DFT results

With MS2, we obtain for zircon-type ytterbium orthoarsenate (+3% uniaxial deformation along [001]) (remark: 4f levels left out) a calculated min. direct gap of 4.222 eV.

Calculations on wolframite-type ScTaO4 [P2/c] (+1.2% uniaxial strain along [010]) with HSE06 yield a calculated min. direct gap of 5.771 eV.

With HSE06, we obtain for Mg8SSe7 [P3m1] (-4.5% biaxial strain in the (0001) plane, other dimensions held) a calculated min. direct gap of 3.964 eV, a hole conductivity effective mass (directional harmonic mean) of 0.732 m_0, an energy relative to the unstrained structure of 42.70 meV atom⁻¹ and an average in-plane normal stress (+ tensile, − compressive) of -6.370 GPa.

Calculations on orthorhombic magnesium vanadium sulfide (MgV2S4) [Pnnm, no. 58] with optB88-vdW yield a calculated min. direct gap of 0.768 eV.